Si6TaV2 (space group C222, #21), substitutional W impurity at the Ta site, 1 in 4
functional: BEEF-vdW
density of states within about 0.4 eV of the Fermi energy: 0.411 states/eV per atom

C5Ta3V2 (space group C2/m, #12), substitutional Ge impurity at the C site (next to 3 Ta and 3 V), 1 in 15
functional: PET-OMat-S (machine-learned potential)
substitution energy E_sub: 2.67 eV

ordered Cd0.25Hg0.75S0.5Te0.5 (space group Amm2, #38)
functional: PBEsol+D3
calculated occupied-unoccupied gap: 0.000 eV

CdCl6KSb (space group P312, #149), neutral K self-interstitial, 27-atom cell, from the pure elements
functional: optB88-vdW
remark: doubtful: it includes the strain energy of another functional's geometry
ΔE_f: -0.95 eV

ordered In0.5Ga0.5P0.5Sb0.5 (11-20) (space group P3m1, #156), 6.3 Å film
functional: PET-OMat-S (machine-learned potential)
E_surf: 0.26 J m⁻²

AsCuSr (11-20) (space group P6_3/mmc, #194), 8.4 Å film
functional: r²SCAN
mean distance to the closest neighbouring atom: 2.580 Å
film thickness (nucleus to nucleus): 6.344 Å
shortest nearest-neighbor distance: 2.313 Å

Fe2P2O7, (010) film, about 12 Å thick, with Sn for the outermost Fe
functional: HSE
remark: doubtful
electron affinity: 2.35 eV

Mg2Pd8Zn (space group Cmmm), In substituting for Mg, 1 in 6
functional: PET-OMat-S (machine-learned potential)
substitution energy E_sub: 0.19 eV

Zr5Pb3 (space group P63/mcm), neutral Pb-on-Zr antisite (5-fold site), 32-atom cell, Pb-rich
functional: r²SCAN
ΔE_f: 1.36 eV

HfSeTe (001) (space group F-43m, #216), 10.9 Å film
functional: HISS
electron affinity: 4.99 eV

CoFeNiPd (110) (space group P4mm, #99), 5.4 Å film
functional: r²SCAN
remark: doubtful: it includes the strain energy of another functional's geometry
E_surf: 1.96 J m⁻²

Al5In (110) (space group P4/mmm, #123), 6.3 Å film
functional: HSE
remark: doubtful
WF: 4.46 eV

B2CY (space group Pbam, #55)
functional: MS-B86bl
density of states within about 0.4 eV of the Fermi energy: 0.196 states/eV per atom

Ca3MgO12Ti4 (space group Pm, #6)
functional: MACE-MPA-0 (machine-learned potential)
remark: doubtful: the cell and its end members may not have kept one structure
ΔH_mix relative to CaTiO3 (Pnma) and MgTiO3 (Pnma): 11.61 meV per atom

As2KORbSc2 (100) (space group I4mm, #107), 4.3 Å film
functional: GGA-PBEsol
ionisation energy: 2.41 eV

BaSrSn2N4 (space group I-4)
functional: MACE-MPA-0 (machine-learned potential)
volume: 17.9 Å^3/atom

As2Se3SiY6 (space group C2/m, #12), neutral As vacancy defect, 36-atom cell, from the pure elements
functional: r2SCAN+SOC
remark: doubtful: it includes the strain energy of another functional's geometry
ΔE_f: 4.35 eV

Al5Ru6Ti (010) (space group Cmmm, #65), 19.0 Å film
functional: r2SCAN+SOC
WF: 4.73 eV

L10 NiPt (space group P4/mmm, #123), substitutional Al impurity at the Ni site, 1 in 16
functional: r²SCAN
length of lattice vector a: 2.718 Å
c: 3.567 Å
⟨d⟩ from the doped site to its 12 NNs: 2.663 Å
volumetric strain based on volume per atom: 0.432 %

Ba2Rh (space group P-3m1, #164), neutral C interstitial, 36-atom cell, Ba-rich
functional: r2SCAN+SOC
remark: doubtful: it includes the strain energy of another functional's geometry
ΔE_f: 0.11 eV

tetragonal zircon BiVO4 (space group I41/amd), S substituting for O, 1 in 24
functional: r²SCAN
substitution energy E_sub: 3.15 eV

MoNbSn4 (space group I4/mcm, #140), substitutional Sb impurity at the Sn site, 1 in 16
functional: r²SCAN
length of lattice vector a: 6.822 Å
c: 11.25 Å
⟨d⟩ from the doped site to its 13 NNs: 3.264 Å
volumetric strain based on volume per atom: -0.105 %

AgGaP2Se4S2 (space group C2)
functional: DFT-LDA
effective mass of electrons: 0.21 m_e

BiCs2I6In (space group R-3, #148), substitutional Sn impurity at the Bi site, 1 in 4
functional: HSE
remark: doubtful: it includes the strain energy of another functional's geometry
substitution energy E_sub: 0.01 eV

AgInLaMg (110) (space group F-43m, #216), 5.1 Å film
functional: HSE03+SOC
remark: doubtful: it includes the strain energy of another functional's geometry
E_surf: 0.82 J m⁻²

ordered Zr0.5Ti0.5SiO4 (space group I-4m2, #119)
functional: MN15-L
median energy of optical excitations: 9.001 eV

Ga4In2PSb5 (space group P3m1, #156)
functional: GGA-PBEsol
elastic stiffness c33: 107.7 GPa
elastic stiffness c44: 21.46 GPa
Voigt-Reuss-Hill Poisson ratio ν_VRH: 0.283
calculated Vickers hardness (empirical relation): 3.753 GPa

CoFeMn14 (space group P4/mmm, #123), neutral Mn vacancy defect (site 4 of 5), 32-atom cell, from the pure elements
functional: GGA-PBEsol
remark: doubtful
ΔE_f: 2.94 eV

Ga2GeTe (110) (space group I-42d, #122), 8.4 Å film
functional: DFT-LDA
ionisation energy: 4.83 eV

LiRbTe (space group P4/nmm, #129), neutral O interstitial, 48-atom cell
functional: HSE
largest atomic shift in the host crystal: 0.406 Å

HfSe6VZr (space group R3, #146)
functional: r2SCAN+D3(BJ)
volume: 23.7 Å^3/atom

Al2NiPd (space group P2_1, #4)
functional: DFT-LDA
calculated E_g: 0.00 eV